Computed values

| compound | symmetry | method | calculated bandgap energy [eV] |
|---|---|---|---|
| BGa2InP4 | P1 | HSE06 | 1.20 |